BeGa2SiN4 (#121); r²SCAN; density 4.92 g/cm3; ΔE vs. competing phases 52 meV/atom; cohesive energy 5.14 eV/atom